| Formula | Space group | Case | Functional | Remark | Result |
|---|---|---|---|---|---|
| Ba5V5O14 | P-3m1 | - | r²SCAN | doubtful: the run may have ended in a false, metastable or unconverged electronic or spin state | density of states within about 0.4 eV of the Fermi level 0.264 states/eV per atom; spin polarisation near the Fermi level 96.57 % |
| monoclinic VZrHfS<sub>6</sub> | Cm, #8 | - | HSE06+D3(BJ) | doubtful | calculated band gap 0.76 eV |
| FeCo3Pd2 | P-3m1 | (10-10) surface, 9.1 Å film | r²SCAN | - | surface energy 1.85 J/m² |
| TiSn3NbS10 | P3m1 | neutral S vacancy (site 1 of 10), 45-atom cell, from the pure elements | r²SCAN+D3(BJ) | - | defect formation energy 2.03 eV |
| rhombohedral ZnAcPO | R-3m, #166 | Lu<sub>Ac</sub>, on 1 of 8 sublattice sites | HSE | - | calculated widest gap near the Fermi level 1.825 eV; calculated gap between filled and empty levels 1.825 eV |
| Cs2Ge3Te5 | C2/m | (010) surface, 6.5 Å film | r²SCAN+rVV10 | - | work function 4.13 eV |
| Al2 K2 S1 Se1 Te2 | C2 | - | PET-OMAD-S (machine-learned potential) | - | bulk modulus 25 GPa |
| orthorhombic PdLaMg<sub>2</sub> | Cmcm, #63 | - | HSE | - | volume 23.8 Å³ per atom |
| monoclinic CrTi<sub>3</sub>Zr<sub>2</sub>N<sub>6</sub> | C2/m, #12 | - | GGA-PBEsol | - | lattice constant a 15.73 Å; lattice constant b 3.066 Å; lattice constant c 5.248 Å |
| orthorhombic Mo<sub>3</sub>GeSi<sub>5</sub> (110) | Imm2, #44 | t<sub>film</sub> = 12.2 Å | WC | - | density of states within about 0.2 eV of the Fermi level 0.318 states/eV per atom |
| Ni5Ga2Si | I4/mmm | (100) surface, 5.4 Å film | r²SCAN | - | work function 4.80 eV |
| tetragonal Ga<sub>2</sub>TiZr<sub>2</sub> (101) | P4/mbm, #127 | t<sub>film</sub> = 6.6 Å | PET-OMat-S (machine-learned potential) | - | surface energy 1.76 J/m² |
| monoclinic CuYBaSe<sub>3</sub> | P2<sub>1</sub>/m, #11 | - | r²SCAN+SOC | doubtful: it includes the strain energy of another functional's geometry | energy of formation -1.82 eV per atom |
| hexagonal AlTi<sub>4</sub>SiN<sub>2</sub> | P-6m2, #187 | v<sub>Al</sub> (q = 0), 32-site supercell, all Δμ = 0 relative to the elemental phases | SevenNet-l3i5 (machine-learned potential) | - | defect formation energy 2.57 eV |
| Ag7In3 | C2/m | (100) surface, 14.6 Å film | GGA-PBEsol | doubtful | density of states within about 0.2 eV of the Fermi level 0.349 states/eV per atom |
| trigonal Zr<sub>2</sub>YN<sub>3</sub> (11-20) | P-3m1, #164 | t<sub>film</sub> = 9.8 Å | BEEF-vdW | - | density of states within about 0.2 eV of the Fermi level 0.392 states/eV per atom |